CsYCoS3 [Cmcm] by r2SCAN+rVV10 => formation energy from the elements -1.62 eV atom⁻¹
K4Ag3O4 [C2/m] by DFT (r2SCAN) => formation energy from the elements -0.80 eV atom⁻¹
Gd3WO6Cl3 [P6_3/m] by DFT (r2SCAN) => formation energy from the elements -3.09 eV atom⁻¹
HgO (mercury oxide) [P4_2/ncm] by rev-vdW-DF2 => formation energy from the elements -0.36 eV atom⁻¹; vs measured: HgO (montroydite, Pnma): formation enthalpy -21.71 kcal/mol (red form)
NbI3Br2 [P-1] by r2SCAN+D4 => formation energy from the elements -0.73 eV atom⁻¹
Gd2CdS4 [I-42d] by DFT-PBE => formation energy from the elements -1.63 eV atom⁻¹
Y12Pd2In3 [I4/mmm] by DFT (r2SCAN) => formation energy from the elements -0.46 eV atom⁻¹
GdRh6InB2 [Fm-3m] by DFT (r2SCAN) => formation energy from the elements -0.59 eV atom⁻¹
BaSiF6 [R-3m] by hybrid DFT (HSE06) => formation energy from the elements -3.71 eV atom⁻¹; vs measured: formation enthalpy -2894 kJ/mol (298 K)
VMnSi [Pnma] by DFT (r2SCAN) => formation energy from the elements -0.45 eV atom⁻¹
ZrCo3Be2 [P6/mmm] by DFT-PBE => formation energy from the elements -0.32 eV atom⁻¹
NaPbBiTe3 [Cm] by DFT (r2SCAN) => formation energy from the elements -0.58 eV atom⁻¹
CsNaBa2U2O9 [P-3m1] by DFT (r2SCAN) => formation energy from the elements -3.08 eV atom⁻¹
perovskite CaRhO3 by DFT (r2SCAN) => formation energy from the elements -1.89 eV atom⁻¹
Pd4Pt3Cu4 [Immm] by DFT (r2SCAN) => formation energy from the elements -0.09 eV atom⁻¹
Gd4Ag15ZnIn4 [R3m] by DFT (r2SCAN) => formation energy from the elements -0.24 eV atom⁻¹